platinum selenide (Pt₂Se₃) [C2/m], neutral Se monovacancy (site 2 of 3), 30-atom cell | r2SCAN+D3(BJ) | mean density of states in a window of roughly ±0.4 eV centred on E_F: 0.341 states/eV per atom
hafnium ruthenium cobalt boride (HfRuCo₂B) [P2/m], Ag-on-Ru substitution, 1 in 6 | r²SCAN | mean density of states in a window of roughly ±0.4 eV centred on E_F: 0.415 states/eV per atom | spin polarization ratio near the Fermi energy: -12.58 % | total magnetization of the cell: 4.155 μ_B | largest single-site spin moment (m_max): 0.697 μ_B
Pt₂Zn₃Sn₂ intermetallic [P6₃/mmc], Mg-on-Sn substitution, 1 in 12 | GGA-PBEsol | mean density of states in a window of roughly ±0.4 eV centred on E_F: 0.294 states/eV per atom
titanium silicide (Ti₃Si) [Cmcm], Bi-on-Si substitution, 1 in 8 | r²SCAN (remark: doubtful: the cells may differ in a second way, such as a distortion that only some of them made, so their differences needn't come from the stated change) | mean density of states in a window of roughly ±0.4 eV centred on E_F: 0.943 states/eV per atom
TiNi12Sb3 [P4/mmm] | GGA-PBEsol | mean density of states in a window of roughly ±0.4 eV centred on E_F: 0.669 states/eV per atom | G_VRH: 79.80 GPa | Young's modulus (Voigt–Reuss–Hill average): 211.1 GPa | C11: 291.0 GPa | C12: 147.4 GPa | C13: 158.4 GPa
TaW₅ intermetallic [C2/m] | r2SCAN+SOC | mean density of states in a window of roughly ±0.4 eV centred on E_F: 0.359 states/eV per atom
titanium tungsten nitride (TiW₃N₄) [Imm2], neutral N self-interstitial, 32-atom cell | r²SCAN | mean density of states in a window of roughly ±0.4 eV centred on E_F: 0.336 states/eV per atom
Mo₃NbS₃Se₅ [Cm], Br-on-Se substitution (site 3 of 5), 1 in 10 | rev-vdW-DF2 | mean density of states in a window of roughly ±0.4 eV centred on E_F: 0.333 states/eV per atom
CoCu3Al5 [C2], Cd substituting for Al (next to 4 Cu), 1 in 20 | GGA-PBEsol | mean density of states in a window of roughly ±0.4 eV centred on E_F: 0.569 states/eV per atom | spin polarization ratio near the Fermi energy: -31.15 % | total magnetization of the cell: 3.565 μ_B | largest single-site spin moment (m_max): 0.988 μ_B
Ru₂Co₃NiAl₆ intermetallic [Pmmm], neutral Ni-on-Al antisite defect (next to 6 Al, 4 Co, 2 Ni and 2 Ru), 24-atom cell | r²SCAN (remark: doubtful) | mean density of states in a window of roughly ±0.4 eV centred on E_F: 0.459 states/eV per atom | spin polarization ratio near the Fermi energy: -5.07 % | total magnetization of the cell: 2.953 μ_B | largest single-site spin moment (m_max): 0.952 μ_B
AlNb₄C₃ MAX phase, Mg-on-Al substitution, 25% Mg | GGA-PBEsol | mean density of states in a window of roughly ±0.4 eV centred on E_F: 0.310 states/eV per atom
Fe₅Ir₇ intermetallic [Cmmm] | AM05 (remark: not the ground state) | mean density of states in a window of roughly ±0.4 eV centred on E_F: 1.262 states/eV per atom | spin polarization ratio near the Fermi energy: -3.45 % | largest single-site spin moment (m_max): 2.405 μ_B
Nb₄PtRh₁₁ intermetallic [I4/mmm] | r2SCAN+SOC (remark: doubtful: the average over energy may be far from the value at the Fermi level itself, and can even change the other way) | mean density of states in a window of roughly ±0.4 eV centred on E_F: 0.575 states/eV per atom
Mg₂Sc₂Ag₃Zn intermetallic [P4̄m2], Cd-on-Mg substitution, 12.5% Cd | r²SCAN | mean density of states in a window of roughly ±0.4 eV centred on E_F: 0.542 states/eV per atom
titanium molybdenum carbide (TiMoC) [R3m] | LDA | mean density of states in a window of roughly ±0.4 eV centred on E_F: 0.749 states/eV per atom
In3Bi3Se8 [R-3m], Sb substituting for Bi, 1 in 6 | HSE | mean density of states in a window of roughly ±0.4 eV centred on E_F: 0.218 states/eV per atom
hafnium zirconium nitride (Hf₅ZrN₆) [R32], neutral N self-interstitial, 48-atom cell | r²SCAN | mean density of states in a window of roughly ±0.4 eV centred on E_F: 0.228 states/eV per atom
ScHf₂Zr₄Ti intermetallic [P4/mmm] | GGA-PBEsol | mean density of states in a window of roughly ±0.4 eV centred on E_F: 1.429 states/eV per atom
Pd₄Zr₃Ge₂Si₂ [C2/m], neutral Zr monovacancy (6-fold site), 33-atom cell | HSE | mean density of states in a window of roughly ±0.4 eV centred on E_F: 0.252 states/eV per atom
LaScC [Pmmn], neutral N interstitial, 36-atom cell | HSEsol | mean density of states in a window of roughly ±0.4 eV centred on E_F: 0.522 states/eV per atom
Nb₃Ru intermetallic [P4/mmm], neutral Ru-on-Nb antisite defect (next to 4 Nb and 4 Ru), 32-atom cell | HSE | mean density of states in a window of roughly ±0.4 eV centred on E_F: 0.512 states/eV per atom
Mg₃Ag₂Al₇ intermetallic [R3̄m], Si-on-Al substitution (7-fold site), 1 in 28 | optB88-vdW (remark: doubtful) | mean density of states in a window of roughly ±0.4 eV centred on E_F: 0.341 states/eV per atom
cobalt silver sulfide (Co₂AgS₄) [I4₁/amd], Pb-on-Ag substitution, 1 in 4 | BEEF-vdW | mean density of states in a window of roughly ±0.4 eV centred on E_F: 0.439 states/eV per atom
MoTe2 [P21/m] | HSE06+D3(BJ) | mean density of states in a window of roughly ±0.4 eV centred on E_F: 0.234 states/eV per atom